A neutral Ga vacancy (V_Ga) (next to 6 Ga, 1 In and 3 Zn) in Zn6InGa8 (R-3) (30-site supercell) was studied in r2SCAN meta-GGA, where its N(E) within ~0.4 eV of EF equals 0.317 states/eV per atom.
Neutral antisite In on the P sublattice (In_P) (site 1 of 3) in In6N2P3Sb (Pm) (24-site supercell) was studied in r2SCAN meta-GGA, where its N(E) within ~0.4 eV of EF equals 0.235 states/eV per atom.
Si-site As (As_Si) (next to 4 Ir and 1 Si) in La2Ir3RhSi4 (C222) (1 in every 12 substituted) was studied in HSE06 hybrid DFT, where its N(E) within ~0.4 eV of EF equals 0.264 states/eV per atom.
Within HSE06 hybrid DFT, Y7Rh3 (P63mc) is found to have a N(E) within ~0.4 eV of EF of 0.857 states/eV per atom.
Within vdW-DF, Sr5Cu3 (Fmmm) is found to have a N(E) within ~0.4 eV of EF of 0.679 states/eV per atom.
Within r2SCAN meta-GGA, Ni-site Cu (Cu_Ni) in ZrNiSi (P4/nmm) (1 in every 8 substituted) is found to have a N(E) within ~0.4 eV of EF of 0.550 states/eV per atom.
NbRhSi (Pnma) was studied in HSE06 hybrid DFT, where its N(E) within ~0.4 eV of EF equals 0.241 states/eV per atom.
Ru-site Ag (Ag_Ru) (next to 6 Cu and 6 Ru) in Ru2Ni2Cu3 (R3m) (25% Ag substitution) was studied in WC, where its N(E) within ~0.4 eV of EF equals 0.963 states/eV per atom.
Within r2SCAN meta-GGA, Ta-site Zr (Zr_Ta) in TaVPd6 (P4/mmm) (1 in every 4 substituted) is found to have a N(E) within ~0.4 eV of EF of 0.368 states/eV per atom, a M_tot per cell of 8.116 μB and a maximum site-projected spin moment of 2.155 μB.
Mg4Zr4PdAu3In4 (P-43m) was studied in GGA-PBEsol (remark: doubtful: the average over energy may be far from the value at the Fermi level itself, and can even change the other way), where its N(E) within ~0.4 eV of EF equals 0.480 states/eV per atom.
Within r2SCAN meta-GGA, Co-site Rh (Rh_Co) in MgTaRuCo (F-43m) (1 in every 8 substituted) is found to have a N(E) within ~0.4 eV of EF of 0.235 states/eV per atom.
Cs-site Sr (Sr_Cs) (next to 1 Bi, 4 Cs, 3 Rb and 3 Sb) in Cs4Rb2SbBi (P-6m2) (1 in every 16 substituted) was studied in GGA-PBEsol, where its N(E) within ~0.4 eV of EF equals 0.242 states/eV per atom.
Zr6SiSb2 (P31m) was studied in WC, where its N(E) within ~0.4 eV of EF equals 0.636 states/eV per atom.
Cu substituting for Pd (site 3 of 3) in Fe3Co4Pd3 (P3m1) (16.7% Cu) was studied in GGA-PBEsol, where its N(E) within ~0.4 eV of EF equals 1.113 states/eV per atom, its spin polarization P close to the Fermi level equals -56.24 %, its M_tot per cell equals 31.38 μB and its maximum site-projected spin moment equals 2.687 μB.
Within rVV10, neutral antisite Nb on the Mo sublattice (Nb_Mo) in NbMoSe4 (R3m) (24-site supercell) is found to have a N(E) within ~0.4 eV of EF of 0.596 states/eV per atom.
Within r2SCAN meta-GGA, Hf2Cu3Ga (Fmmm) is found to have a N(E) within ~0.4 eV of EF of 0.641 states/eV per atom.
A neutral Se self-interstitial (Se_i) in LaSnSe (I4/mmm) (30-site supercell) was studied in GGA-PBEsol, where its N(E) within ~0.4 eV of EF equals 0.309 states/eV per atom.
Neutral antisite Ni on the Sc sublattice (Ni_Sc) (next to 12 Ni and 4 Sc) in Sc3Ni8In (R3m) (36-site supercell) was studied in HSE06 hybrid DFT (remark: doubtful: the average over energy may be far from the value at the Fermi level itself, and can even change the other way), where its N(E) within ~0.4 eV of EF equals 0.512 states/eV per atom.
Within v2-sregTM, I-site Te (Te_I) in La5Sn3I (P63/mcm) (1 in every 4 substituted) is found to have a N(E) within ~0.4 eV of EF of 0.817 states/eV per atom.
Within MS2, Ti substituting for In (11-fold site) in Pd2In3 (P-3m1) (16.7% Ti) is found to have a N(E) within ~0.4 eV of EF of 0.404 states/eV per atom.
Within HSE06 hybrid DFT, a neutral Ca vacancy in CaAuAgIn (F-43m) (32-atom cell) is found to have a N(E) within ~0.4 eV of EF of 0.329 states/eV per atom.
Within DFT-LDA, Zr4AuN3 (P63/mmc) is found to have a N(E) within ~0.4 eV of EF of 0.441 states/eV per atom.
C-site Cl (Cl_C) in Mo2GaC MAX phase (1 in every 8 substituted) was studied in r2SCAN meta-GGA, where its N(E) within ~0.4 eV of EF equals 0.523 states/eV per atom.
Within GGA-PBEsol, C-site N (N_C) (site 3 of 4) in Ta5V2C7 (R-3m) (14.3% N substitution) is found to have a N(E) within ~0.4 eV of EF of 0.418 states/eV per atom.